ωB97X-D3(BJ) gives the TS of the ligand exchange TaI₅(g) + GeH₄(g) → TaHI₄(g) + GeH₃I(g) (singlet PES) a Ge-I distance (forming bond) of 2.78 Å and a Ge-I Mayer bond order (forming bond) of 0.56.